Computed values

orthorhombic Ba-Pt-Ga compound Ba2Pt3Ga (No. 25), Ge substitutional on Ga (GeGa), 1 in 4; BEEF-vdW (remark: doubtful: it includes the strain energy of another functional's geometry); substitution energy E_sub: 0.07 eV
LiInPb2O6 (R3), Sn substituting for In, 1 in 4; DFT-LDA (remark: doubtful: it includes the strain energy of another functional's geometry); substitution energy E_sub: -0.79 eV
tetragonal Hf2CN (No. 141), O substitutional on N (ON), 1 in 8; r2SCAN+D3(BJ) (remark: doubtful: it includes the strain energy of another functional's geometry); substitution energy E_sub: -1.38 eV
rhombohedral antimony telluride, Pd substitutional on Sb (PdSb), 1 in 14; r2SCAN+D3(BJ); substitution energy E_sub: 0.28 eV
Mg2Zn5S6Se (R3m), Cu substituting for Zn (site 5 of 5), 1 in 15; r²SCAN; substitution energy E_sub: 2.05 eV
orthorhombic MoWSSe3 (No. 25), Sb substitutional on S (SbS), 1 in 8; SevenNet-l3i5+D3(BJ) (machine-learned potential); substitution energy E_sub: 1.92 eV
delafossite ScCuO2 (R-3m), Sr substituting for Sc, 1 in 7; GGA-PBEsol; substitution energy E_sub: 3.47 eV
monoclinic SnTiO3 (tin titanium oxide) (No. 6), Ag substitutional on Sn (AgSn), 1 in 6; DFT-LDA (remark: doubtful: it includes the strain energy of another functional's geometry); substitution energy E_sub: 2.35 eV